With r2SCAN+rVV10 on rescaled rev-vdW-DF2 geometries, we obtain for subsurface interstitial F under the Sc-terminated ScSi(010) surface (axes c < a < b, the most weakly bound atom of an adsorbed layer of 5.2 F atoms/nm² (3 per cell), with the others left on the surface, most stable site up to 2.15 Å deep) (remark: the same calculation in rev-vdW-DF2 missed its lab check on pure metals) an energy relative to F on the surface of 2.83 eV.
With RPBE on rescaled rev-vdW-DF2 geometries, we obtain for an interstitial fluorine impurity just beneath the (10-10) face of ruthenium (the most weakly bound atom of an adsorbed layer of 10.1 F atoms/nm² (7 per cell), with the others left on the surface, most stable site 2.15 to 4.3 Å deep) (remark: the same calculation in rev-vdW-DF2 missed its lab check on pure metals) an energy relative to F on the surface of 5.57 eV.